Simulation summary

compound, symmetry, system, method, remark, E_form [eV per atom]
Ag3PS4 (silver orthothiophosphate), "Pmn21, #31", -, PBEsol+D3, doubtful: it includes the strain energy of another functional's geometry, -0.3
ScZrRh2, "Fm-3m, #225", -, PET-OMat-S (machine-learned potential), -, -0.9
MgSnPb3Se5, "Cm, #8", -, hybrid DFT (HSE06), -, -0.7
LaScCu4, "P6/mmm, #191", -, vdW-DF-cx, doubtful: it includes the strain energy of another functional's geometry, -0.2
CoPd2, "I4/mmm, #139", -, MACE-MPA-0 (machine-learned potential), -, 0.0
In2Ga4Te3SSe2, "Cm, #8", -, PET-OMat-S+D3(BJ) (machine-learned potential), -, -0.4
Sr2LuBiO6, P21/c, -, DFT (r2SCAN), -, -2.7
Hf6Co4Cu5Au, Amm2, -, DFT (PBEsol), -, -0.3
RuTlOCl4, "C2/m, #12", -, DFT (r2SCAN), doubtful: it includes the strain energy of another functional's geometry, -0.9
Ta3Fe7CoSn, "R3m, #160", -, DFT (r2SCAN), doubtful: it includes the strain energy of another functional's geometry, 0.0
MgSn7O8, "Amm2, #38", "2D sheet, 1 ML", DFT (LDA), doubtful: it includes the strain energy of another functional's geometry, -1.5
VSnS2Se2, "Pm, #6", -, MACE-MPA-0 (machine-learned potential), doubtful: it includes the strain energy of another functional's geometry, -0.5